DFT results

Formula & Space group & System & Functional & Remark & Result \\
\hline
HfZrO4 & Pc & La on Hf's site next to Y on Hf's site, polar orthorhombic phase, Hf and Zr in alternate (001) planes, charge -1, spin 1/2, about C1 symmetry, nucleus: O with 1 Zr at 2.07 Å, 1 O at 2.13 Å, 1 Y at 2.22 Å and 1 La at 2.29 Å, with the most spin & PBEsol on HSE06 geometries & this charge is never the stable one & isotropic ¹⁷O HFCC -36.6 MHz; uniaxial hyperfine constant b of the oxygen-17 nucleus (A∥ = a + 2b) -70.8 MHz; ¹⁷O quadrupolar coupling constant C$_{Q}$ -7.24 MHz; ∫(ρ↑ − ρ↓) dV over the atom's Voronoi cell 0.448 electrons \\
m-zirconium oxide & - & (C$_\text{O}$ + Mg$_\text{Zr}$) complex, charge -1, spin 1/2, on the O site with 3 Zr at a mean 2.09 Å, about C1 symmetry, nucleus: O with 1 C at 1.40 Å, 1 Mg at 2.05 Å and 2 Zr at 2.12 to 2.53 Å, 1.4 Å from the atom with the most spin & HSE06 & this charge is never the stable one & isotropic ¹⁷O HFCC -15.2 MHz; uniaxial hyperfine constant b of the oxygen-17 nucleus (A∥ = a + 2b) -22.8 MHz; ¹⁷O quadrupolar coupling constant C$_{Q}$ -6.33 MHz; quadrupolar asymmetry parameter η$_{Q}$ 0.09; ∫(ρ↑ − ρ↓) dV over the atom's Voronoi cell 0.133 electrons; spin-up minus spin-down s occupation in the atom's PAW sphere 0.002 electrons \\
tetragonal strontium titanium oxide & - & (Na$_\text{Sr}$ + Na$_\text{Sr}$) complex, charge -1, spin 1/2, about C1 symmetry, nucleus: O with 2 Ti at 1.89 to 2.08 Å and 2 Sr at 2.63 to 2.73 Å, 2.65 Å from the atom with the most spin, mean of 2 alike & HSE06 & this charge is never the stable one; some of the distortion may be the host's own & isotropic ¹⁷O HFCC -11.6 MHz; uniaxial hyperfine constant b of the oxygen-17 nucleus (A∥ = a + 2b) -14.2 MHz; ¹⁷O quadrupolar coupling constant C$_{Q}$ -1.95 MHz; quadrupolar asymmetry parameter η$_{Q}$ 0.74; ∫(ρ↑ − ρ↓) dV over the atom's Voronoi cell 0.084 electrons; spin-up minus spin-down s occupation in the atom's PAW sphere 0.002 electrons \\
alpha-aluminium oxide & R-3c, rhombohedral & Rh$_\text{i}$, charge +1, spin 1, about S6 symmetry, nucleus: O with 4 Al at 1.88 to 2.09 Å and 1 Rh at 2.15 Å, 2.15 Å from the atom with the most spin, mean of 6 alike & DD-PBE0 on HSE06 geometries & - & isotropic ¹⁷O HFCC -33.8 MHz; uniaxial hyperfine constant b of the oxygen-17 nucleus (A∥ = a + 2b) -7.54 MHz; ¹⁷O quadrupolar coupling constant C$_{Q}$ 1.75 MHz; ∫(ρ↑ − ρ↓) dV over the atom's Voronoi cell 0.079 electrons \\
bixbyite In2O3 & Ia-3 & Ir on In's site, charge +2, spin 1, on the In site with 6 O at a mean 2.18 Å, about Ci symmetry, nucleus: O with 1 Ir at 1.91 Å and 3 In at 2.27 to 2.40 Å, 1.91 Å from the atom with the most spin, mean of 2 alike & DD-PBE0 on HSE06 geometries & - & isotropic ¹⁷O HFCC -8.57 MHz; uniaxial hyperfine constant b of the oxygen-17 nucleus (A∥ = a + 2b) 9.70 MHz; ¹⁷O quadrupolar coupling constant C$_{Q}$ -3.41 MHz; ∫(ρ↑ − ρ↓) dV over the atom's Voronoi cell 0.229 electrons \\
monoclinic hafnium dioxide & - & (La$_\text{Hf}$ + Zr$_\text{Hf}$) complex, charge +2, spin 3/2, about C1 symmetry, nucleus: O with 1 Zr at 2.10 Å, 2 Hf at 2.10 to 2.24 Å and 1 O at 2.31 Å, 8.02 Å from the atom with the most spin & DD-PBE0 on HSE06 geometries & - & isotropic ¹⁷O HFCC -16.8 MHz; uniaxial hyperfine constant b of the oxygen-17 nucleus (A∥ = a + 2b) -22.6 MHz; ¹⁷O quadrupolar coupling constant C$_{Q}$ -6.95 MHz; ∫(ρ↑ − ρ↓) dV over the atom's Voronoi cell 0.425 electrons \\
rutile tin(IV) oxide & P4$_{2}$/mnm, tetragonal & Pt$_\text{Sn}$, charge +1, spin 1/2, about D2h symmetry, nucleus: O with 1 Pt at 1.94 Å and 2 Sn at 2.16 Å, 1.94 Å from the atom with the most spin, mean of 2 alike & DD-PBE0 on HSE06 geometries & - & isotropic ¹⁷O HFCC -19.4 MHz; uniaxial hyperfine constant b of the oxygen-17 nucleus (A∥ = a + 2b) -34.0 MHz; ¹⁷O quadrupolar coupling constant C$_{Q}$ -5.73 MHz; ∫(ρ↑ − ρ↓) dV over the atom's Voronoi cell 0.205 electrons \\
alpha-quartz SiO2 & P3221 & Ge on Si's site next to interstitial Cu, charge 0, spin 1/2, about C1 symmetry, nucleus: O with 1 Si at 1.60 Å and 1 Ge at 1.77 Å, 3.44 Å from the atom with the most spin & HSE06 & this charge is never the stable one & isotropic ¹⁷O HFCC -26.3 MHz; uniaxial hyperfine constant b of the oxygen-17 nucleus (A∥ = a + 2b) -6.73 MHz; ¹⁷O quadrupolar coupling constant C$_{Q}$ -6.02 MHz; quadrupolar asymmetry parameter η$_{Q}$ 0.47; ∫(ρ↑ − ρ↓) dV over the atom's Voronoi cell 0.038 electrons; spin-up minus spin-down s occupation in the atom's PAW sphere 0.003 electrons \\
α-quartz GeO2 & P3121 & interstitial H next to interstitial H, charge +1, spin 1/2, about C1 symmetry, nucleus: O with 2 Ge at 1.73 to 1.74 Å, 1.74 Å from the atom with the most spin & HSE06 & this charge is never the stable one & isotropic ¹⁷O HFCC -114 MHz; uniaxial hyperfine constant b of the oxygen-17 nucleus (A∥ = a + 2b) -7.55 MHz; ¹⁷O quadrupolar coupling constant C$_{Q}$ -8.38 MHz; quadrupolar asymmetry parameter η$_{Q}$ 0.33; ∫(ρ↑ − ρ↓) dV over the atom's Voronoi cell 0.051 electrons; spin-up minus spin-down s occupation in the atom's PAW sphere 0.012 electrons \\
HfSiO$_{4}$ (hafnium(IV) silicate) & I4$_{1}$/amd, tetragonal & Mn$_\text{Hf}$, charge 0, spin 3/2, about C2v symmetry, nucleus: O with 1 Si at 1.64 Å, 1 Mn at 2.10 Å and 1 Hf at 2.27 Å, 2.1 Å from the atom with the most spin, mean of 2 alike & r²SCAN on HSE06 geometries & in a test radical the isotropic part was over 25% off the all-electron value & isotropic ¹⁷O HFCC -6.98 MHz; uniaxial hyperfine constant b of the oxygen-17 nucleus (A∥ = a + 2b) 1.86 MHz \\
beta-Ga2O3 & C2/m & Sn on Ga's site next to Zn on Ga's site, charge +1, spin 1/2, on the Ga site with 4 O at a mean 1.84 Å and the Ga site with 6 O at a mean 2.00 Å, about Cs symmetry, nucleus: O with 2 Ga at 1.80 to 1.88 Å and 1 Zn at 1.87 Å, 2.99 Å from the atom with the most spin, mean of 2 alike & DD-PBE0 on HSE06 geometries & - & isotropic ¹⁷O HFCC -2.30 MHz; uniaxial hyperfine constant b of the oxygen-17 nucleus (A∥ = a + 2b) -3.44 MHz; ¹⁷O quadrupolar coupling constant C$_{Q}$ 6.19 MHz; ∫(ρ↑ − ρ↓) dV over the atom's Voronoi cell 0.017 electrons \\
B1 magnesium monoxide & - & (Li$_\text{Mg}$ + H$_\text{i}$) complex, charge -1, spin 1/2, about C3v symmetry, nucleus: O with 1 H at 1.90 Å and 5 Mg at 1.98 to 2.14 Å, 1.9 Å from the atom with the most spin, mean of 3 alike & HSE06 & this charge is never the stable one & isotropic ¹⁷O HFCC -109 MHz; uniaxial hyperfine constant b of the oxygen-17 nucleus (A∥ = a + 2b) -21.5 MHz; ¹⁷O quadrupolar coupling constant C$_{Q}$ 0.63 MHz; quadrupolar asymmetry parameter η$_{Q}$ 0.73; ∫(ρ↑ − ρ↓) dV over the atom's Voronoi cell 0.128 electrons; spin-up minus spin-down s occupation in the atom's PAW sphere 0.013 electrons \\
B4 zinc monoxide & - & (S$_\text{O}$ + S$_\text{O}$) complex, charge +1, spin 1/2, about Cs symmetry, nucleus: O with 4 Zn at 1.94 to 1.98 Å, 3.33 Å from the atom with the most spin, mean of 2 alike & r²SCAN on HSE06 geometries & this charge is never the stable one; in a test radical the isotropic part was over 25% off the all-electron value & isotropic ¹⁷O HFCC -1.61 MHz; uniaxial hyperfine constant b of the oxygen-17 nucleus (A∥ = a + 2b) -1.86 MHz \\
A-type lanthanum(III) oxide & - & (N$_\text{O}$ + V$_\text{La}$) complex, charge -3, spin 1/2, on the O site with 6 La at a mean 2.73 Å, about C1 symmetry, nucleus: O with 4 La at 2.36 to 2.44 Å, 4.72 Å from the atom with the most spin & HSE06 & - & isotropic ¹⁷O HFCC -9.63 MHz; uniaxial hyperfine constant b of the oxygen-17 nucleus (A∥ = a + 2b) -3.33 MHz; ¹⁷O quadrupolar coupling constant C$_{Q}$ -0.36 MHz; quadrupolar asymmetry parameter η$_{Q}$ 0.72; ∫(ρ↑ − ρ↓) dV over the atom's Voronoi cell 0.020 electrons; spin-up minus spin-down s occupation in the atom's PAW sphere 0.001 electrons \\
cubic yttrium(III) oxide & - & (Ge$_\text{Y}$ + H$_\text{i}$) complex, charge +1, spin 1/2, on the Y site with 6 O at a mean 2.28 Å, about C1 symmetry, nucleus: O with 1 Ge at 1.85 Å and 3 Y at 2.33 to 2.54 Å, 1.85 Å from the atom with the most spin & HSE06 & this charge is never the stable one & isotropic ¹⁷O HFCC -68.0 MHz; uniaxial hyperfine constant b of the oxygen-17 nucleus (A∥ = a + 2b) -20.1 MHz; ¹⁷O quadrupolar coupling constant C$_{Q}$ -5.01 MHz; quadrupolar asymmetry parameter η$_{Q}$ 0.41; ∫(ρ↑ − ρ↓) dV over the atom's Voronoi cell 0.120 electrons; spin-up minus spin-down s occupation in the atom's PAW sphere 0.008 electrons \\
rutile (titanium(IV) oxide) & - & Ni$_\text{Ti}$, charge +1, spin 1/2, about C1 symmetry, nucleus: O with 1 Ni at 1.88 Å and 2 Ti at 1.90 to 2.07 Å, 2.62 Å from the atom with the most spin & DD-PBE0 on HSE06 geometries & this charge is never the stable one; the ground state is unsure & isotropic ¹⁷O HFCC -3.90 MHz; uniaxial hyperfine constant b of the oxygen-17 nucleus (A∥ = a + 2b) -4.72 MHz; ¹⁷O quadrupolar coupling constant C$_{Q}$ -7.10 MHz; ∫(ρ↑ − ρ↓) dV over the atom's Voronoi cell 0.021 electrons \\